trigonal nickel(II) niobate in P321, #150; HSE; largest sphere-integrated Ni moment magnitude: 1.71 Bohr magnetons
tetragonal Rb2NbCl6 in I4/mmm, #139; HSE; largest sphere-integrated Nb moment magnitude: 0.63 Bohr magnetons
cubic Sr2FeZrO6 in Fm-3m, #225; HSE; largest sphere-integrated Fe moment magnitude: 3.51 Bohr magnetons; largest sphere-integrated O moment magnitude: 0.11 Bohr magnetons
MgHfV2O6 in P1; HSE; largest sphere-integrated V moment magnitude: 1.53 Bohr magnetons
cubic HfTcCoSn in F-43m, #216; HSE; largest sphere-integrated Co moment magnitude: 1.45 Bohr magnetons
tetragonal Fr2V3O8 in P4bm, #100; HSE; largest sphere-integrated V moment magnitude: 0.68 Bohr magnetons
monoclinic Ba2PdOsO6 in C2/m, #12; HSE; largest sphere-integrated Os moment magnitude: 0.87 Bohr magnetons; largest sphere-integrated O moment magnitude: 0.20 Bohr magnetons
triclinic Co2FeV3(PO4)6 in P1, #1; HSE; largest sphere-integrated Fe moment magnitude: 4.05 Bohr magnetons; largest sphere-integrated Co moment magnitude: 2.71 Bohr magnetons; largest sphere-integrated V moment magnitude: 1.51 Bohr magnetons
orthorhombic Rb2VO(P2O7) in P212121, #19; HSE; largest sphere-integrated V moment magnitude: 0.70 Bohr magnetons
monoclinic Sr2MnSn2O8 in C2/m, #12; HSE; largest sphere-integrated Mn moment magnitude: 2.70 Bohr magnetons
triclinic Mn5Ti(PO4)6 in P1, #1; HSE; largest sphere-integrated Mn moment magnitude: 4.24 Bohr magnetons
rhombohedral Cs4CuP2 in R-3m, #166; HSE; largest sphere-integrated Cu moment magnitude: 0.15 Bohr magnetons; largest sphere-integrated P moment magnitude: 0.15 Bohr magnetons